cubic gadolinium antimonide in Fm-3m, No. 225 | r2SCAN+rVV10 | formation enthalpy: -1.4 eV atom⁻¹ [lab value: formation enthalpy -65.5 kcal/mol, or -1.42 eV/atom (NaCl type)]
Mg3Ni2Ga3 in Cmcm | DFT-r2SCAN | ε1 at 633 nm: -11 | imaginary part of the dielectric function at 633 nm: 15